Computed values

* HfO2 [Pca21], C on Hf's site: HSE06 (remark: the host's gap may be too narrow) (0/2-) thermodynamic transition level above the valence band edge 4.30 eV, (0/2-) thermodynamic transition level below the conduction band edge 1.77 eV